1. RbAgS3 [C2/c], (001) surface, 14.0 Å film: HSE ionization energy 5.1 eV
2. hexagonal YH3O3, (0001) face, thickness t = 8.7 Å: SCAN ionization energy 5.6 eV